First-principles data

AlGeTe₃, neutral vacancy on the Al sublattice in a sheet, supercell of 40 atoms | r²SCAN+D3(BJ) | largest local magnetic moment (spin contribution): 0.211 Bohr magnetons
IrCo2NiAl4 (R-3m), Ge substituting for Al (next to 6 Al, 4 Co, 3 Ir and 1 Ni), 1 in 16 | GGA-PBEsol | electronic density of states near the Fermi level (within about 0.4 eV): 0.481 states/eV per atom | electron spin polarization in an energy window around EF: -7.50 % | total magnetization of the cell: 4.923 Bohr magnetons | largest local magnetic moment (spin contribution): 0.482 Bohr magnetons